Simulation summary

AuSn<sub>3</sub>Se<sub>2</sub> in I4/mmm, 197Au Mössbauer spectrum | r²SCAN+rVV10 | quadrupole splitting (QS) at the Au site -0.66 mm/s | electric field gradient V<sub>zz</sub> at Au -6.20 ×10²¹ V/m² | (V<sub>xx</sub> − V<sub>yy</sub>)/V<sub>zz</sub> at the Au site 0.00
Mg<sub>2</sub>TiSnO<sub>6</sub> in R3 | DFT-r2SCAN | 298 K rms displacement ⟨u_c²⟩^(1/2) of magnesium atoms 0.073 angstrom | root mean square atomic displacement (Mg, ⊥ c, 298 K) 0.068 angstrom | 298 K rms displacement ⟨u_c²⟩^(1/2) of titanium atoms 0.057 angstrom | root mean square atomic displacement (Ti, ⊥ c, 298 K) 0.058 angstrom | 298 K rms displacement ⟨u_c²⟩^(1/2) of tin atoms 0.055 angstrom | root mean square atomic displacement (Sn, ⊥ c, 298 K) 0.054 angstrom
Fe<sub>2</sub>Ni<sub>5</sub>Al in I4/mmm | r²SCAN + spin-orbit coupling | Fe orbital magnetic moment (spin quantization axis along c) 0.052 Bohr magnetons | m<sub>orb</sub>(Fe) for M ∥ a 0.047 Bohr magnetons
K3Hg2PaSe6 in C2/m | r²SCAN+rVV10 | electric field gradient V<sub>zz</sub> at Hg -48.8 ×10²¹ V/m² | (V<sub>xx</sub> − V<sub>yy</sub>)/V<sub>zz</sub> at the Hg site 0.01 | unsigned quadrupole coupling constant (QCC) of Hg 457 MHz | highest ν<sub>NQR</sub>(Hg) 228 MHz | electric field gradient V<sub>zz</sub> at Pa -27.7 ×10²¹ V/m² | (V<sub>xx</sub> − V<sub>yy</sub>)/V<sub>zz</sub> at the Pa site 0.12
FeNiPt in Cc | DFT-r2SCAN | electric field gradient V<sub>zz</sub> at Pt 6.11 ×10²¹ V/m² | (V<sub>xx</sub> − V<sub>yy</sub>)/V<sub>zz</sub> at the Pt site 0.18
amorphous CuPtYZr (atomic ratio Cu:Pt:Y:Zr = 38:29:21:12) | DFT-r2SCAN (remark: a learned potential made the glass; the density missed its lab check) | mean coordination by solid-angle shells 11.533 | mean bond length by solid-angle shells 2.893 Å
Fe<sub>4</sub>Co in C2/m | DFT-r2SCAN | compression modulus 187 GPa
amorphous Nb<sub>2</sub>O<sub>5</sub>, cobalt substituting for niobium (Co<sub>Nb</sub>), mean over sites | DFT-HSE06 (remark: this method missed its lab check; a learned potential made the glass) | E<sub>vert</sub>(-3→-2) referenced to the valence band maximum 1.25 eV | unrelaxed charge transition level, energy below E<sub>CBM</sub>, -3 → -2 in the -3 geometry 3.06 eV
PtAuGa2 in C2/m | DFT-r2SCAN | electric field gradient V<sub>zz</sub> at Pt -22.6 ×10²¹ V/m² | (V<sub>xx</sub> − V<sub>yy</sub>)/V<sub>zz</sub> at the Pt site 0.08 | electric field gradient V<sub>zz</sub> at Au -35.2 ×10²¹ V/m² | (V<sub>xx</sub> − V<sub>yy</sub>)/V<sub>zz</sub> at the Au site 0.04 | unsigned quadrupole coupling constant (QCC) of Au 466 MHz | highest ν<sub>NQR</sub>(Au) 233 MHz
TaV<sub>2</sub>Sn in P4/mmm | r²SCAN + spin-orbit coupling | magnetocrystalline anisotropy constant -0.82 MJ/m³ | anisotropy energy E<sub>ani</sub> -0.17 meV per magnetic atom
film of niobium arsenide (001) [I4<sub>1</sub>md] on boron(01-12) [R-3m] | r²SCAN+rVV10 (remark: this method failed a lab check: work of separation) | work of separation 2.79 J m-2
NbV<sub>2</sub>Ru<sub>3</sub> in P4/mmm | DFT-r2SCAN | formation energy relative to the convex hull 12 meV per atom
Ta<sub>2</sub>NbFe<sub>8</sub>Ga in P3m1 | r²SCAN + spin-orbit coupling | magnetocrystalline anisotropy constant -1.54 MJ/m³ | anisotropy energy E<sub>ani</sub> -0.19 meV per magnetic atom
ZrFeP in P4/nmm | r²SCAN + spin-orbit coupling | magnetocrystalline anisotropy constant -1.39 MJ/m³ | anisotropy energy E<sub>ani</sub> -0.39 meV per magnetic atom
Y<sub>2</sub>ScPt<sub>2</sub>In<sub>3</sub> in Amm2 | DFT-r2SCAN | electric field gradient V<sub>zz</sub> at Pt 28.1 ×10²¹ V/m² | (V<sub>xx</sub> − V<sub>yy</sub>)/V<sub>zz</sub> at the Pt site 0.26
Zr<sub>6</sub>FeCu in I4/mmm | r²SCAN + spin-orbit coupling | Fe orbital magnetic moment (spin quantization axis along c) 0.028 Bohr magnetons | μ<sub>orb</sub> of Fe (spins ∥ [1 −1 0]) 0.028 Bohr magnetons
Sc<sub>3</sub>NiIr<sub>2</sub>Al<sub>3</sub> in P-62m | DFT-r2SCAN | unsigned quadrupole coupling constant (QCC) of Ir 511 MHz | highest ν<sub>NQR</sub>(Ir) 256 MHz
Mg<sub>12</sub>Au<sub>2</sub>Ga<sub>5</sub> in C2/m, 197Au Mössbauer spectrum | DFT-r2SCAN | quadrupole splitting (QS) at the Au site -0.18 mm/s | electric field gradient V<sub>zz</sub> at Au -1.67 ×10²¹ V/m² | (V<sub>xx</sub> − V<sub>yy</sub>)/V<sub>zz</sub> at the Au site 0.06
GeTa2O6 in Cc, interstitial Ta, in the growth that favours it most | r²SCAN with HSE06 band edges (remark: further charges may be stable) | formation energy at the VBM for charge state +4 -2.65 eV | formation energy at the VBM for charge state +3 -0.69 eV | formation energy at the VBM for charge state +2 1.62 eV
Ca4PS2 in Cmcm | DFT-HSE06 | theoretical band gap 0.73 eV
SrAuAl<sub>6</sub> in P4/mmm, 197Au Mössbauer spectrum | DFT-r2SCAN | quadrupole splitting (QS) at the Au site 0.28 mm/s | electric field gradient V<sub>zz</sub> at Au 2.66 ×10²¹ V/m² | (V<sub>xx</sub> − V<sub>yy</sub>)/V<sub>zz</sub> at the Au site 0.00
Co<sub>2</sub>C in Pnnm | DFT-r2SCAN | asymptotic Curie temperature -46 K
Na<sub>4</sub>PbGe<sub>2</sub>S<sub>6</sub> in C2 | DFT-r2SCAN | √⟨u_a²⟩ of Na at 298 K 0.155 angstrom | root-mean-square displacement of sodium atoms along b at 298 K 0.148 angstrom | 298 K rms displacement ⟨u_c²⟩^(1/2) of sodium atoms 0.152 angstrom | √⟨u_a²⟩ of Pb at 298 K 0.115 angstrom | root-mean-square displacement of lead atoms along b at 298 K 0.115 angstrom | 298 K rms displacement ⟨u_c²⟩^(1/2) of lead atoms 0.126 angstrom
F-43m DyNiSb(110) on Fddd BaAu2P4(001) | r²SCAN+rVV10 | work of separation 1.90 J m-2 | interface dipole potential step ΔV -1.38 eV
Co<sub>4</sub>NiIr<sub>4</sub> in I4/mmm, 193Ir Mössbauer spectrum | DFT-r2SCAN | quadrupole splitting (QS) at the Ir site -1.00 mm/s | electric field gradient V<sub>zz</sub> at Ir -6.42 ×10²¹ V/m² | (V<sub>xx</sub> − V<sub>yy</sub>)/V<sub>zz</sub> at the Ir site 0.23
BaV8O21 in P-1, Gd on Ba's site, in the growth that favours it most | r²SCAN with HSE06 band edges (remark: further charges may be stable) | formation energy at the VBM for charge state +1 -0.11 eV | formation energy at the VBM for charge state 0 2.26 eV
Co<sub>2</sub>Ga<sub>3</sub> in P-3m1 | DFT-r2SCAN | Curie point T<sub>c</sub> 89 K
tantalum nitride (100) [Fm-3m]/boron arsenide (100) [F-43m] interface | r²SCAN+rVV10 with HSE06 band edges (remark: this method failed a lab check: a barrier's change between two metals on one substrate) | electron Schottky barrier 1.45 eV | hole Schottky barrier 0.30 eV
Rb<sub>3</sub>FeSe<sub>4</sub> in C2 | r²SCAN+rVV10 | electron effective mass at 30° from the normal to the ab plane 2.0 mₑ | conduction-band effective mass at 10° from [10−1] 4.6 mₑ | electron effective mass along [010] 7.8 mₑ
Co<sub>2</sub>MnAl in P4/mmm | r²SCAN + spin-orbit coupling | magnetocrystalline anisotropy constant 0.40 MJ/m³ | anisotropy energy E<sub>ani</sub> 0.038 meV per magnetic atom | magnetic anisotropy field H<sub>K</sub> 0.96 T
Sc<sub>5</sub>AuZn<sub>4</sub> in P4/mmm | DFT-r2SCAN | electric field gradient V<sub>zz</sub> at Au -10.4 ×10²¹ V/m² | (V<sub>xx</sub> − V<sub>yy</sub>)/V<sub>zz</sub> at the Au site 0.00 | unsigned quadrupole coupling constant (QCC) of Au 137 MHz | highest ν<sub>NQR</sub>(Au) 68.5 MHz
Y<sub>3</sub>Rh<sub>2</sub>PtSn<sub>3</sub> in P-62m | DFT-r2SCAN | electric field gradient V<sub>zz</sub> at Pt 9.18 ×10²¹ V/m² | (V<sub>xx</sub> − V<sub>yy</sub>)/V<sub>zz</sub> at the Pt site 0.00